Relaxed structures from a DFT study of these cases:
- the reaction Ga(hfac)2* + F* + Hhfac(g) → Ga(hfac)3* + HF(g) at a top Ga atom (originally bonded to 3 N and 3 F) on GaN(0001), with three F for every four top Ga atoms
- a top Ga atom (originally bonded to 3 N and 3 F) carrying 2 hfac (the surface has 2 F fewer) on GaN(0001), with three F for every four top Ga atoms
- a top Ga atom (originally bonded to 3 N and 3 F) carrying 3 hfac (the surface has 3 F fewer) on GaN(0001), with three F for every four top Ga atoms

They can include metastable forms and reference structures, such as a clean host or a free molecule. Learned potentials proposed many of the starting structures, and made any amorphous part.

A slab (C15F27Ga64H15N64O6), relaxed in r2SCAN+rVV10 with the first 76 atoms held:
191
Lattice="12.7081 0 0 -6.3541 11.0056 0 0 0 30" pbc="T T F"
H 1.577 0.924 6
H 4.777 0.924 6
H 7.931 0.924 6
H 11.131 0.924 6
H 0 3.655 6
H 6.354 3.655 6
H -1.6 6.427 6
H 1.6 6.427 6
H 4.754 6.427 6
H 7.954 6.427 6
H -3.177 9.158 6
H 3.177 9.158 6
N 1.592 0.915 7.02
N 4.763 0.915 7.02
N 7.946 0.915 7.02
N 11.117 0.915 7.02
N 0 3.672 7.02
N 3.177 3.668 6.953
N 6.354 3.672 7.02
N 9.531 3.668 6.953
N -1.585 6.418 7.02
N 1.586 6.418 7.02
N 4.769 6.418 7.02
N 7.94 6.418 7.02
N -3.177 9.175 7.02
N 0 9.171 6.953
N 3.177 9.175 7.02
N 6.354 9.171 6.953
Ga 0 1.834 7.64
Ga 6.354 1.834 7.64
Ga 3.177 1.913 7.603
Ga 9.531 1.913 7.603
Ga -1.657 4.546 7.603
Ga 1.657 4.546 7.603
Ga 4.697 4.546 7.603
Ga 8.011 4.546 7.603
Ga -3.177 7.337 7.64
Ga 3.177 7.337 7.64
Ga 0 7.416 7.603
Ga 6.354 7.416 7.603
Ga -4.834 10.049 7.603
Ga -1.52 10.049 7.603
Ga 1.52 10.049 7.603
Ga 4.834 10.049 7.603
N 0 1.834 9.559
N 3.177 1.834 9.559
N 6.354 1.834 9.559
N 9.531 1.834 9.559
N -1.589 4.586 9.559
N 1.589 4.586 9.559
N 4.766 4.586 9.559
N 7.943 4.586 9.559
N -3.177 7.337 9.559
N 0 7.337 9.559
N 3.177 7.337 9.559
N 6.354 7.337 9.559
N -4.766 10.088 9.559
N -1.589 10.088 9.559
N 1.589 10.088 9.559
N 4.766 10.088 9.559
Ga 1.589 0.917 10.197
Ga 4.766 0.917 10.197
Ga 7.943 0.917 10.197
Ga 11.12 0.917 10.197
Ga 0 3.668 10.197
Ga 3.177 3.668 10.197
Ga 6.354 3.668 10.197
Ga 9.531 3.668 10.197
Ga -1.589 6.42 10.197
Ga 1.588 6.42 10.197
Ga 4.765 6.42 10.197
Ga 7.943 6.42 10.197
Ga -3.177 9.171 10.197
Ga 0 9.171 10.197
Ga 3.177 9.171 10.197
Ga 6.354 9.171 10.197
N 7.928 0.927 12.123
N 11.125 0.918 12.118
N -0.006 3.662 12.144
N 6.356 3.672 12.143
N 9.53 3.68 12.137
N -1.588 6.42 12.148
N 1.583 6.421 12.149
N 4.764 6.419 12.147
N 7.956 6.409 12.145
N 0.001 9.165 12.128
N 3.175 9.168 12.118
N 6.373 9.157 12.116
N 1.579 0.922 12.154
N 4.766 0.926 12.151
N 3.176 3.661 12.152
N -3.175 9.177 12.155
Ga 9.53 1.825 12.722
Ga -0.017 1.827 12.809
Ga 3.169 1.826 12.812
Ga 6.356 1.842 12.802
Ga -1.591 4.584 12.781
Ga 1.583 4.578 12.77
Ga 4.766 4.577 12.78
Ga 7.943 4.578 12.792
Ga -3.174 7.335 12.768
Ga 6.365 7.345 12.757
Ga -0.003 7.353 12.775
Ga 3.174 7.378 12.833
Ga -4.791 10.094 12.796
Ga -1.559 10.095 12.774
Ga 1.609 10.082 12.826
Ga 4.765 10.061 12.806
N 4.91 10.115 14.641
N 9.528 1.833 14.651
N -1.609 4.594 14.741
N 1.553 4.556 14.738
N 3.172 7.232 14.738
N -3.169 7.34 14.739
N 6.374 7.318 14.711
N -1.584 10.084 14.741
N 1.477 10.156 14.678
N 3.164 1.828 14.766
N -0.03 1.863 14.778
N 6.339 1.894 14.763
N 4.788 4.556 14.758
N 7.962 4.578 14.767
N -0.005 7.347 14.766
N -4.749 10.088 14.769
Ga 4.758 6.436 15.123
Ga 11.077 0.825 15.198
Ga 7.945 0.886 15.216
Ga 1.604 6.417 15.15
Ga -3.169 9.183 15.154
Ga 9.542 3.622 15.299
Ga 7.947 6.431 15.344
Ga 0.061 9.207 15.337
Ga 1.557 0.918 15.403
Ga 4.772 0.926 15.365
Ga -0.031 3.676 15.35
Ga 3.167 3.663 15.364
Ga 6.369 3.689 15.392
Ga -1.589 6.418 15.377
Ga 6.297 9.172 15.381
F 10.679 0.652 17.038
F 8.002 1.269 17.044
F 4.894 0.803 17.135
F 9.672 3.232 17.125
F 3.098 3.826 17.136
F 7.968 6.38 17.122
F -1.546 6.473 17.141
F 6.476 9.005 17.132
F 1.433 0.993 17.169
O -0.215 3.913 17.221
O 6.577 3.855 17.34
F 4.932 6.082 17.267
F -2.432 9.081 17.34
O 0.272 9.374 17.257
F 1.456 6.077 17.408
Ga 9.509 1.514 18.207
C 0.446 4.036 18.296
C 6.671 4.687 18.278
C -0.292 9.626 18.353
C 5.59 5.778 18.458
C 1.085 5.405 18.575
C -1.801 9.305 18.551
O 2.521 10.801 18.876
O 11.14 2.085 19.043
F 6.019 6.913 18.952
F 0.199 6.196 19.17
F -2.457 10.275 19.156
C 0.533 3.095 19.305
F 2.16 5.343 19.334
F 4.658 5.278 19.261
F -1.94 8.191 19.26
O 8.422 2.489 19.383
C 7.561 4.694 19.361
C -0.39 2.052 19.459
C 0.323 10.079 19.523
C 1.604 10.594 19.717
C 8.418 3.699 19.768
H 7.582 5.609 19.934
F 5.766 10.751 19.89
H 1.352 3.165 20.006
C -0.004 0.851 20.34
F -2.21 4.698 20.255
F 1.317 0.665 20.374
H -0.303 10.072 20.407
C 9.449 4.098 20.846
C 1.927 10.929 21.195
F 9.535 0.34 21.328
F 9.897 3.039 21.514
F -0.422 1.07 21.602
F 7.46 0.869 21.68
F 8.934 4.963 21.732
F 1.769 9.831 21.955

A slab (C15F27Ga64H15N64O6), relaxed in r2SCAN+rVV10 with the first 76 atoms held:
191
Lattice="12.7081 0 0 -6.3541 11.0056 0 0 0 30" pbc="T T F"
H 1.577 0.924 6
H 4.777 0.924 6
H 7.931 0.924 6
H 11.131 0.924 6
H 0 3.655 6
H 6.354 3.655 6
H -1.6 6.427 6
H 1.6 6.427 6
H 4.754 6.427 6
H 7.954 6.427 6
H -3.177 9.158 6
H 3.177 9.158 6
N 1.592 0.915 7.02
N 4.763 0.915 7.02
N 7.946 0.915 7.02
N 11.117 0.915 7.02
N 0 3.672 7.02
N 3.177 3.668 6.953
N 6.354 3.672 7.02
N 9.531 3.668 6.953
N -1.585 6.418 7.02
N 1.586 6.418 7.02
N 4.769 6.418 7.02
N 7.94 6.418 7.02
N -3.177 9.175 7.02
N 0 9.171 6.953
N 3.177 9.175 7.02
N 6.354 9.171 6.953
Ga 0 1.834 7.64
Ga 6.354 1.834 7.64
Ga 3.177 1.913 7.603
Ga 9.531 1.913 7.603
Ga -1.657 4.546 7.603
Ga 1.657 4.546 7.603
Ga 4.697 4.546 7.603
Ga 8.011 4.546 7.603
Ga -3.177 7.337 7.64
Ga 3.177 7.337 7.64
Ga 0 7.416 7.603
Ga 6.354 7.416 7.603
Ga -4.834 10.049 7.603
Ga -1.52 10.049 7.603
Ga 1.52 10.049 7.603
Ga 4.834 10.049 7.603
N 0 1.834 9.559
N 3.177 1.834 9.559
N 6.354 1.834 9.559
N 9.531 1.834 9.559
N -1.589 4.586 9.559
N 1.589 4.586 9.559
N 4.766 4.586 9.559
N 7.943 4.586 9.559
N -3.177 7.337 9.559
N 0 7.337 9.559
N 3.177 7.337 9.559
N 6.354 7.337 9.559
N -4.766 10.088 9.559
N -1.589 10.088 9.559
N 1.589 10.088 9.559
N 4.766 10.088 9.559
Ga 1.589 0.917 10.197
Ga 4.766 0.917 10.197
Ga 7.943 0.917 10.197
Ga 11.12 0.917 10.197
Ga 0 3.668 10.197
Ga 3.177 3.668 10.197
Ga 6.354 3.668 10.197
Ga 9.531 3.668 10.197
Ga -1.589 6.42 10.197
Ga 1.588 6.42 10.197
Ga 4.765 6.42 10.197
Ga 7.943 6.42 10.197
Ga -3.177 9.171 10.197
Ga 0 9.171 10.197
Ga 3.177 9.171 10.197
Ga 6.354 9.171 10.197
N 7.928 0.927 12.123
N 11.125 0.918 12.118
N -0.006 3.663 12.144
N 6.357 3.672 12.143
N 9.53 3.681 12.138
N -1.588 6.42 12.148
N 1.583 6.422 12.149
N 4.764 6.419 12.147
N 7.956 6.41 12.145
N 0.001 9.165 12.128
N 3.176 9.169 12.118
N 6.373 9.157 12.116
N 1.579 0.923 12.154
N 4.766 0.926 12.151
N 3.176 3.661 12.152
N -3.175 9.178 12.155
Ga 9.53 1.825 12.722
Ga -0.017 1.827 12.809
Ga 3.169 1.826 12.812
Ga 6.356 1.842 12.802
Ga -1.591 4.585 12.781
Ga 1.584 4.579 12.77
Ga 4.766 4.577 12.78
Ga 7.943 4.578 12.791
Ga -3.174 7.335 12.768
Ga 6.364 7.345 12.757
Ga -0.003 7.353 12.775
Ga 3.174 7.378 12.833
Ga -4.791 10.095 12.796
Ga -1.559 10.095 12.774
Ga 1.609 10.082 12.826
Ga 4.765 10.061 12.806
N 4.909 10.115 14.64
N 9.528 1.833 14.651
N -1.608 4.594 14.741
N 1.553 4.556 14.738
N 3.172 7.232 14.738
N -3.169 7.34 14.738
N 6.374 7.318 14.711
N -1.584 10.085 14.742
N 1.477 10.157 14.679
N 3.164 1.828 14.766
N -0.03 1.864 14.779
N 6.34 1.894 14.763
N 4.788 4.556 14.758
N 7.962 4.578 14.767
N -0.005 7.347 14.766
N -4.75 10.089 14.768
Ga 4.758 6.436 15.123
Ga 11.077 0.825 15.197
Ga 7.946 0.886 15.217
Ga 1.604 6.418 15.151
Ga -3.17 9.183 15.152
Ga 9.543 3.623 15.297
Ga 7.947 6.432 15.343
Ga 0.061 9.207 15.337
Ga 1.557 0.918 15.404
Ga 4.772 0.926 15.365
Ga -0.03 3.677 15.351
Ga 3.167 3.663 15.364
Ga 6.369 3.689 15.391
Ga -1.589 6.419 15.377
Ga 6.296 9.173 15.381
F 10.679 0.652 17.037
F 8.005 1.274 17.045
F 4.895 0.806 17.135
F 9.677 3.232 17.124
F 3.095 3.826 17.136
F 7.965 6.381 17.122
F -1.551 6.478 17.141
F 6.475 9.007 17.131
F 1.433 0.992 17.169
O -0.209 3.926 17.221
O 6.579 3.854 17.339
F 4.925 6.075 17.269
F -2.431 9.089 17.343
O 0.274 9.377 17.258
F 1.464 6.087 17.409
Ga 9.514 1.518 18.207
C 0.452 4.045 18.296
C 6.672 4.687 18.277
C -0.289 9.633 18.353
C 5.588 5.775 18.458
C 1.088 5.417 18.577
C -1.798 9.312 18.553
F 6.014 6.912 18.949
O 2.527 10.807 18.876
O 11.151 2.087 19.034
F 0.197 6.207 19.165
F -2.453 10.281 19.16
C 0.541 3.103 19.303
F 4.661 5.272 19.265
F 2.159 5.36 19.341
F -1.935 8.197 19.262
O 8.43 2.496 19.384
C 7.567 4.699 19.357
C -0.381 2.059 19.457
C 0.326 10.089 19.522
C 1.608 10.601 19.717
C 8.428 3.708 19.762
H 7.589 5.617 19.925
F 5.779 10.759 19.898
H 1.359 3.174 20.006
F -2.193 4.7 20.22
C 0.003 0.864 20.346
F 1.323 0.68 20.389
H -0.301 10.085 20.405
C 9.468 4.115 20.828
C 1.931 10.932 21.196
F 9.534 0.359 21.327
F 9.915 3.061 21.506
F -0.424 1.089 21.604
F 7.454 0.858 21.69
F 8.966 4.995 21.706
F 1.79 9.826 21.948

A slab (C15F27Ga64H15N64O6), relaxed in r2SCAN+rVV10 with the first 76 atoms held:
191
Lattice="12.7081 0 0 -6.3541 11.0056 0 0 0 30" pbc="T T F"
H 1.577 0.924 6
H 4.777 0.924 6
H 7.931 0.924 6
H 11.131 0.924 6
H 0 3.655 6
H 6.354 3.655 6
H -1.6 6.427 6
H 1.6 6.427 6
H 4.754 6.427 6
H 7.954 6.427 6
H -3.177 9.158 6
H 3.177 9.158 6
N 1.592 0.915 7.02
N 4.763 0.915 7.02
N 7.946 0.915 7.02
N 11.117 0.915 7.02
N 0 3.672 7.02
N 3.177 3.668 6.953
N 6.354 3.672 7.02
N 9.531 3.668 6.953
N -1.585 6.418 7.02
N 1.586 6.418 7.02
N 4.769 6.418 7.02
N 7.94 6.418 7.02
N -3.177 9.175 7.02
N 0 9.171 6.953
N 3.177 9.175 7.02
N 6.354 9.171 6.953
Ga 0 1.834 7.64
Ga 6.354 1.834 7.64
Ga 3.177 1.913 7.603
Ga 9.531 1.913 7.603
Ga -1.657 4.546 7.603
Ga 1.657 4.546 7.603
Ga 4.697 4.546 7.603
Ga 8.011 4.546 7.603
Ga -3.177 7.337 7.64
Ga 3.177 7.337 7.64
Ga 0 7.416 7.603
Ga 6.354 7.416 7.603
Ga -4.834 10.049 7.603
Ga -1.52 10.049 7.603
Ga 1.52 10.049 7.603
Ga 4.834 10.049 7.603
N 0 1.834 9.559
N 3.177 1.834 9.559
N 6.354 1.834 9.559
N 9.531 1.834 9.559
N -1.589 4.586 9.559
N 1.589 4.586 9.559
N 4.766 4.586 9.559
N 7.943 4.586 9.559
N -3.177 7.337 9.559
N 0 7.337 9.559
N 3.177 7.337 9.559
N 6.354 7.337 9.559
N -4.766 10.088 9.559
N -1.589 10.088 9.559
N 1.589 10.088 9.559
N 4.766 10.088 9.559
Ga 1.589 0.917 10.197
Ga 4.766 0.917 10.197
Ga 7.943 0.917 10.197
Ga 11.12 0.917 10.197
Ga 0 3.668 10.197
Ga 3.177 3.668 10.197
Ga 6.354 3.668 10.197
Ga 9.531 3.668 10.197
Ga -1.589 6.42 10.197
Ga 1.588 6.42 10.197
Ga 4.765 6.42 10.197
Ga 7.943 6.42 10.197
Ga -3.177 9.171 10.197
Ga 0 9.171 10.197
Ga 3.177 9.171 10.197
Ga 6.354 9.171 10.197
N 4.764 0.923 12.144
N 7.933 0.931 12.119
N 11.126 0.916 12.127
N 3.172 3.662 12.148
N 6.358 3.674 12.131
N 9.534 3.68 12.14
N 4.769 6.427 12.142
N 7.96 6.412 12.142
N -0.006 9.161 12.12
N 3.185 9.171 12.116
N 6.367 9.164 12.123
N 1.577 0.926 12.155
N -0.011 3.66 12.153
N -1.592 6.411 12.156
N 1.583 6.416 12.154
N -3.175 9.173 12.159
Ga 9.536 1.828 12.732
Ga -0.019 1.824 12.825
Ga 3.172 1.827 12.808
Ga 6.352 1.844 12.784
Ga -1.593 4.576 12.804
Ga 1.58 4.568 12.778
Ga 4.767 4.582 12.757
Ga 7.944 4.58 12.785
Ga -3.174 7.331 12.78
Ga 6.374 7.347 12.76
Ga -0.008 7.351 12.766
Ga 3.178 7.38 12.824
Ga -4.791 10.097 12.792
Ga -1.561 10.096 12.775
Ga 1.608 10.077 12.796
Ga 4.763 10.069 12.838
N 1.483 10.145 14.637
N 9.528 1.838 14.669
N 6.336 1.895 14.733
N 4.788 4.567 14.712
N 7.954 4.58 14.743
N 3.175 7.241 14.73
N 6.386 7.317 14.711
N -1.584 10.087 14.746
N 4.907 10.126 14.685
N 3.174 1.834 14.755
N -0.028 1.862 14.798
N 1.55 4.547 14.762
N -1.616 4.58 14.787
N -3.166 7.338 14.763
N -0.011 7.346 14.753
N -4.747 10.093 14.761
Ga 1.604 6.424 15.114
Ga 4.761 6.434 15.1
Ga 7.933 0.877 15.157
Ga -3.171 9.187 15.15
Ga 11.074 0.837 15.26
Ga 9.506 3.624 15.332
Ga 0.069 9.211 15.315
Ga 1.571 0.921 15.402
Ga 4.778 0.933 15.371
Ga -0.028 3.663 15.394
Ga 3.189 3.666 15.355
Ga 6.359 3.697 15.353
Ga -1.587 6.421 15.382
Ga 7.944 6.418 15.385
Ga 6.309 9.169 15.389
F 7.901 1.068 17.011
F 4.937 0.818 17.135
F 10.687 0.884 17.112
F 3.361 3.872 17.113
F 8.146 6.211 17.131
F 6.576 8.943 17.123
F 1.557 1.01 17.162
F 9.393 3.226 17.183
F 5.264 6.255 17.18
F -1.365 6.383 17.153
O 0.383 9.37 17.208
O -0.301 3.669 17.327
O 6.474 3.783 17.27
F 1.407 5.853 17.31
F -2.275 9.061 17.403
Ga 9.27 1.5 18.208
C 6.101 4.293 18.359
C -0.235 4.38 18.361
C 5.478 5.709 18.442
C -0.105 9.521 18.358
C 0.878 5.446 18.516
C -1.618 9.262 18.596
O 2.76 10.675 18.871
F 4.299 5.711 19.044
F 0.487 6.549 19.138
F 6.275 6.542 19.075
F 1.87 4.905 19.207
F -2.204 10.268 19.215
F -1.8 8.159 19.319
O 7.822 1.985 19.388
O 10.558 2.189 19.392
C 0.621 9.762 19.524
C 6.203 3.73 19.623
C -0.947 4.25 19.559
C 1.969 10.108 19.67
C 6.927 2.603 19.998
C -1.798 3.245 19.983
H -0.737 5.009 20.296
H 5.657 4.224 20.415
H 0.095 9.552 20.447
F 3.322 8.538 20.744
C 2.646 9.677 20.991
F 5.499 1.215 21.253
F 9.068 3.823 21.338
C 6.577 2.008 21.381
C 10.347 3.391 21.416
F 3.513 10.589 21.416
F 7.577 1.267 21.856
F 10.352 2.223 22.047
F 1.776 9.426 21.978
F -1.69 4.276 22.16
F 6.288 2.953 22.283

A slab (C15F27Ga64H15N64O6), relaxed in r2SCAN+rVV10 with the first 76 atoms held:
191
Lattice="12.7081 0 0 -6.3541 11.0056 0 0 0 30" pbc="T T F"
H 1.577 0.924 6
H 4.777 0.924 6
H 7.931 0.924 6
H 11.131 0.924 6
H 0 3.655 6
H 6.354 3.655 6
H -1.6 6.427 6
H 1.6 6.427 6
H 4.754 6.427 6
H 7.954 6.427 6
H -3.177 9.158 6
H 3.177 9.158 6
N 1.592 0.915 7.02
N 4.763 0.915 7.02
N 7.946 0.915 7.02
N 11.117 0.915 7.02
N 0 3.672 7.02
N 3.177 3.668 6.953
N 6.354 3.672 7.02
N 9.531 3.668 6.953
N -1.585 6.418 7.02
N 1.586 6.418 7.02
N 4.769 6.418 7.02
N 7.94 6.418 7.02
N -3.177 9.175 7.02
N 0 9.171 6.953
N 3.177 9.175 7.02
N 6.354 9.171 6.953
Ga 0 1.834 7.64
Ga 6.354 1.834 7.64
Ga 3.177 1.913 7.603
Ga 9.531 1.913 7.603
Ga -1.657 4.546 7.603
Ga 1.657 4.546 7.603
Ga 4.697 4.546 7.603
Ga 8.011 4.546 7.603
Ga -3.177 7.337 7.64
Ga 3.177 7.337 7.64
Ga 0 7.416 7.603
Ga 6.354 7.416 7.603
Ga -4.834 10.049 7.603
Ga -1.52 10.049 7.603
Ga 1.52 10.049 7.603
Ga 4.834 10.049 7.603
N 0 1.834 9.559
N 3.177 1.834 9.559
N 6.354 1.834 9.559
N 9.531 1.834 9.559
N -1.589 4.586 9.559
N 1.589 4.586 9.559
N 4.766 4.586 9.559
N 7.943 4.586 9.559
N -3.177 7.337 9.559
N 0 7.337 9.559
N 3.177 7.337 9.559
N 6.354 7.337 9.559
N -4.766 10.088 9.559
N -1.589 10.088 9.559
N 1.589 10.088 9.559
N 4.766 10.088 9.559
Ga 1.589 0.917 10.197
Ga 4.766 0.917 10.197
Ga 7.943 0.917 10.197
Ga 11.12 0.917 10.197
Ga 0 3.668 10.197
Ga 3.177 3.668 10.197
Ga 6.354 3.668 10.197
Ga 9.531 3.668 10.197
Ga -1.589 6.42 10.197
Ga 1.588 6.42 10.197
Ga 4.765 6.42 10.197
Ga 7.943 6.42 10.197
Ga -3.177 9.171 10.197
Ga 0 9.171 10.197
Ga 3.177 9.171 10.197
Ga 6.354 9.171 10.197
N 7.932 0.927 12.121
N 11.129 0.899 12.142
N 1.579 0.96 12.127
N 3.174 3.671 12.148
N 6.355 3.666 12.131
N 9.536 3.669 12.141
N 4.771 6.43 12.144
N 7.964 6.407 12.14
N -3.166 9.161 12.133
N -0.021 9.166 12.129
N 3.189 9.179 12.131
N 6.365 9.161 12.122
N 4.758 0.908 12.155
N -0.013 3.668 12.152
N -1.595 6.411 12.156
N 1.582 6.422 12.154
Ga 9.535 1.818 12.738
Ga 6.384 7.34 12.749
Ga -4.762 10.117 12.701
Ga -0.021 1.833 12.815
Ga 3.178 1.836 12.804
Ga 6.346 1.832 12.788
Ga -1.598 4.58 12.804
Ga 1.579 4.574 12.776
Ga 4.771 4.584 12.754
Ga 7.945 4.573 12.782
Ga -3.175 7.337 12.795
Ga -0.014 7.355 12.768
Ga 3.175 7.383 12.821
Ga -1.589 10.08 12.825
Ga 1.593 10.074 12.803
Ga 4.774 10.054 12.879
N 1.448 10.141 14.645
N -4.708 10.183 14.589
N 9.534 1.813 14.678
N 6.325 1.881 14.737
N 4.796 4.582 14.712
N 7.952 4.566 14.73
N 3.174 7.252 14.731
N 6.403 7.313 14.72
N -0.035 1.88 14.789
N 3.181 1.861 14.757
N -1.624 4.581 14.791
N 1.551 4.56 14.76
N -3.173 7.334 14.761
N -0.016 7.35 14.754
N -1.653 10.054 14.816
N 4.957 10.087 14.766
Ga 1.6 6.438 15.112
Ga 4.762 6.45 15.083
Ga 7.925 0.871 15.169
Ga 11.093 0.829 15.275
Ga 1.576 0.945 15.338
Ga 9.502 3.613 15.326
Ga 3.195 3.688 15.35
Ga 6.36 3.687 15.34
Ga -3.295 9.166 15.3
Ga 0.029 9.213 15.336
Ga 6.49 9.182 15.264
Ga 4.762 0.917 15.388
Ga -0.03 3.68 15.389
Ga -1.596 6.428 15.378
Ga 7.966 6.405 15.414
F -4.885 8.73 16.639
F 7.894 1.051 17.031
F 1.485 0.778 17.097
F 10.695 0.884 17.119
F 3.364 3.868 17.113
F 8.174 6.015 17.133
F -1.332 6.397 17.148
F 4.923 0.846 17.156
F 9.371 3.212 17.175
F 5.332 6.237 17.191
O 0.432 9.365 17.232
O -0.251 3.685 17.329
O 6.465 3.72 17.258
F 1.464 5.872 17.321
F -2.201 9.042 17.495
Ga 9.266 1.502 18.216
C 6.064 4.21 18.343
C -0.215 4.423 18.348
C 5.495 5.647 18.441
C -0.022 9.485 18.397
C 0.918 5.462 18.517
C -1.529 9.238 18.665
O 2.826 10.68 18.875
F 4.311 5.696 19.028
F 6.322 6.435 19.104
F 0.551 6.569 19.149
F 1.891 4.889 19.21
O 10.593 2.259 19.317
F -2.088 10.257 19.296
F -1.708 8.142 19.405
O 7.841 1.953 19.452
C -0.988 4.341 19.51
C 6.111 3.611 19.593
C 0.728 9.704 19.556
C 2.061 10.092 19.688
C -1.885 3.359 19.887
C 6.871 2.519 19.999
H -0.841 5.14 20.221
H 5.515 4.075 20.369
H 0.223 9.463 20.483
F 3.587 8.672 20.739
F 8.942 4.354 20.898
C 2.772 9.713 21.005
C 10.045 3.636 21.194
F 5.229 1.521 21.384
C 6.492 1.972 21.398
F 3.52 10.716 21.459
F 7.284 0.969 21.77
F 9.659 2.506 21.776
F 1.936 9.334 21.978
F -1.947 4.342 22.076
F 6.573 2.937 22.326
